formula & case & functional & remark & reaction barrier [eV] \\
\hline
amorphous SiO2 with 4.1 OH/nm² & reaction C6H4N3* + H* → benzotriazole at a full inhibitor layer of benzotriazole (bound by benzotriazole + OH* → C6H4N3* + H2O; 2.1 per nm²), supercell area of 1.45 nm² & ωB97M-V//r2SCAN+rVV10 & r2SCAN+rVV10 missed its lab check on layers' densities and losses; one patch of a glass that a learned potential made; the saddle covers only part of the step; the slab has a lower form & 1.84 \\